Computed values

| formula | case | method | remark | formation energy at the most stable site (charge +1) [eV] | formation energy at the most stable site (charge -1, counting only the hydride at -1) [eV] |
|---|---|---|---|---|---|
| hydrogen interstitial (H_i) in a-In-Ga-Sn-O with In:Ga:Sn = 4:1:1 | realization no. 4 of the 155-atom cell, electron chemical potential at the CBM, atomic reference ½H2 | HISS | a learned potential made the glass; not checked against measurements | -1.37 | 0.53 |